Computed values

At the ωB97M-V//ωB97X-D3(BJ) level, gaseous TeCl(NHtBu) (name: (tert-butylamido)chlorotellurium) (remark: not checked against measurements; the ion is at best metastable) shows an adiabatic ionization energy of 7.83 eV.